DFT results

third intermediate in the aqueous cleavage of the Si-Cl bond of SiCl3-Cl by water (helped by HF), 3 further explicit waters, etchant at 1 mol/L, associative path; at this point: adduct
functional: B3LYP-D4/C-PCM
Si(central)–Cl(leaving) bond length: 2.222 Å
internuclear separation R(Si–O) of the new bond: 1.665 Å
bond angle between the newly attached and departing groups: 90 degrees